Simulation summary

tetragonal HfH2, substitutional tungsten impurity at the hafnium site, on 1 of 16 sublattice sites by r2SCAN meta-GGA → a 3.428 Å, unit-cell edge length c 4.324 Å, mean distance between the dopant and its 8 nearest neighbours 1.939 Å, ΔV_atom/V_atom -1.091 %
C2 Nb1 Ta1 in No. 166, substitutional scandium impurity at the niobium site, on 1 of 7 sublattice sites by DFT (PBE) → a 3.173 Å, unit-cell edge length c 15.55 Å, mean distance between the dopant and its 6 nearest neighbours 2.274 Å, ΔV_atom/V_atom 0.379 %
Ge1 Si3 Sn2 in No. 44, substitutional cobalt impurity at the silicon site (next to 4 Sn), on 1 of 15 sublattice sites by DFT (PBEsol) → a 4.050 Å, cell length b 4.069 Å, unit-cell edge length c 17.87 Å, mean distance between the dopant and its 4 nearest neighbours 2.420 Å, ΔV_atom/V_atom -1.252 %
δ-WN in No. 187, substitutional antimony impurity at the tungsten site, 25% Sb-doped by DFT (PBE) → a 2.981 Å, unit-cell edge length c 3.007 Å, mean distance between the dopant and its 6 nearest neighbours 2.392 Å, ΔV_atom/V_atom 11.27 %
Al1 Co8 Nb1 Ti2 in No. 25 by DFT (PBEsol) → a 4.636 Å, cell length b 4.639 Å, unit-cell edge length c 6.568 Å
Co2ZrSi2 in I4/mmm by DFT (PBEsol) → a 3.705 Å, unit-cell edge length c 9.583 Å
MnP-type PtSi by DFT (PBEsol) → a 5.567 Å, cell length b 3.605 Å, unit-cell edge length c 5.918 Å, volumetric mass density 12.48 g/cm³, average distance from each atom to its closest neighbor 2.419 Å, shortest interatomic distance 2.419 Å; vs experiment: a = 5.93 Å (oP8, on the paper's own axes), density 12.4 g/cm³ (300 K)
Ge2 Se1 Sn1 Te2 in No. 156 by DFT (PBEsol) → a 4.163 Å, unit-cell edge length c 10.53 Å
Sr2ZrSnO6 in I4/m by DFT (PBEsol) → a 5.720 Å, unit-cell edge length c 8.258 Å
Al8 Ba1 Ca1 in No. 65, substitutional rubidium impurity at the barium site, on 1 of 4 sublattice sites by DFT (PBE) → a 6.292 Å, cell length b 11.36 Å, unit-cell edge length c 6.291 Å, mean distance between the dopant and its 16 nearest neighbours 3.512 Å, ΔV_atom/V_atom -0.020 %
Al6 Cu3 Ir1 Ru4 in No. 38 by r2SCAN meta-GGA → a 3.014 Å, cell length b 4.124 Å, unit-cell edge length c 29.57 Å
Ni1 Pt1 Si2 in No. 26 by DFT (PBE) → a 3.484 Å, cell length b 5.855 Å, unit-cell edge length c 5.399 Å
TaMo in Pm-3m, Zr substituting for Ta, 1 in 16 by DFT (PBEsol) → a 3.202 Å, mean distance between the dopant and its 8 nearest neighbours 2.799 Å, ΔV_atom/V_atom 0.495 %
In5P3As2 in Cm by DFT (PBE) → a 14.18 Å, cell length b 4.279 Å, unit-cell edge length c 10.48 Å, volumetric mass density 4.904 g/cm³, average distance from each atom to its closest neighbor 2.601 Å, β angle of the conventional unit cell 119.5 degrees
N2 Sc1 Y1 in No. 123, substitutional carbon impurity at the nitrogen site (next to 4 Sc and 2 Y), on 1 of 16 sublattice sites by DFT (PBEsol) → a 3.326 Å, unit-cell edge length c 4.672 Å, mean distance between the dopant and its 6 nearest neighbours 2.364 Å, ΔV_atom/V_atom 0.652 %
α-Bi by DFT (PBE) → a 4.583 Å, unit-cell edge length c 12.16 Å, volumetric mass density 9.411 g/cm³, average distance from each atom to its closest neighbor 3.107 Å, shortest interatomic distance 3.107 Å; vs experiment: a = 4.546, c = 11.862 Å (rhombohedral, 298 K, hexagonal axes), density 9.78 g/cm³ (rhombohedral, 293 K)
rock salt NbC, substitutional tin impurity at the niobium site, on 1 of 16 sublattice sites by DFT (PBEsol) → a 4.466 Å, mean distance between the dopant and its 6 nearest neighbours 2.256 Å, ΔV_atom/V_atom 1.220 %
Ge2 Si1 Sn1 in No. 160 by DFT (PBE) → a 4.176 Å, unit-cell edge length c 20.53 Å
FePtNi6 in Fm-3m, Cu substituting for Fe, 1 in 4 by DFT (PBEsol) → a 7.101 Å, mean distance between the dopant and its 12 nearest neighbours 2.530 Å, ΔV_atom/V_atom -0.107 %
C6 Si5 Sn1 in No. 156, substitutional nitrogen impurity at the carbon site (site 6 of 6), on 1 of 24 sublattice sites by r2SCAN meta-GGA → a 3.157 Å, unit-cell edge length c 15.56 Å, mean distance between the dopant and its 4 nearest neighbours 1.949 Å, ΔV_atom/V_atom -0.386 %
Ge3 N8 Si3 in No. 174 by DFT (PBEsol) → a 7.834 Å, unit-cell edge length c 2.994 Å
Mo1 O1 Se1 in No. 198, substitutional indium impurity at the molybdenum site, 12.5% In-doped by DFT (PBEsol) → a 5.628 Å, mean distance between the dopant and its 3 nearest neighbours 2.405 Å, ΔV_atom/V_atom 3.586 %
Hg4TeS3 in P-43m, I substituting for Te, 1 in 4 by r2SCAN meta-GGA → a 6.120 Å, mean distance between the dopant and its 4 nearest neighbours 3.053 Å, ΔV_atom/V_atom 1.334 %
TiSn2SiO8 in C2/m by DFT (PBE) → a 9.205 Å, cell length b 6.116 Å, unit-cell edge length c 4.649 Å, volumetric mass density 5.600 g/cm³, average distance from each atom to its closest neighbor 1.895 Å, β angle of the conventional unit cell 90.41 degrees
Li2 Nb1 O6 Ta1 in No. 146, substitutional zirconium impurity at the tantalum site, on 1 of 4 sublattice sites by DFT (PBEsol) → a 5.153 Å, unit-cell edge length c 13.88 Å, mean distance between the dopant and its 6 nearest neighbours 2.081 Å, ΔV_atom/V_atom 1.199 %
Ge1 Sn1 in No. 194 by DFT (PBE) → a 4.100 Å, unit-cell edge length c 6.903 Å, volumetric mass density 6.322 g/cm³, average distance from each atom to its closest neighbor 2.930 Å, shortest interatomic distance 2.930 Å
Al2 As5 Ga1 In2 in No. 8 by DFT (PBEsol) → a 13.69 Å, cell length b 4.130 Å, unit-cell edge length c 10.10 Å, volumetric mass density 4.865 g/cm³, average distance from each atom to its closest neighbor 2.489 Å, β angle of the conventional unit cell 119.5 degrees
Ir1 Pd3 in No. 11 by DFT (PBEsol) → a 5.474 Å, cell length b 3.863 Å, unit-cell edge length c 6.094 Å, volumetric mass density 14.74 g/cm³, average distance from each atom to its closest neighbor 2.679 Å, β angle of the conventional unit cell 116.6 degrees
Ge1 Si5 in No. 12 by DFT (PBEsol) → a 6.678 Å, cell length b 11.57 Å, unit-cell edge length c 6.375 Å
Al5 In1 P6 in No. 8 by DFT (PBEsol) → a 6.777 Å, cell length b 11.74 Å, unit-cell edge length c 6.777 Å, volumetric mass density 2.845 g/cm³, average distance from each atom to its closest neighbor 2.376 Å, β angle of the conventional unit cell 109.5 degrees
CuNiS2 in P3m1 by DFT (PBEsol) → a 3.589 Å, unit-cell edge length c 16.38 Å, volumetric mass density 5.082 g/cm³, average distance from each atom to its closest neighbor 2.173 Å, mean S–neighbor distance (4 nearest neighbors) 2.192 Å
Cu3 Nb1 Se4 in No. 111, -3% biaxial strain in the (001) plane, indexed on the ordered cell by DFT (PBEsol) → a 5.426 Å, unit-cell edge length c 5.674 Å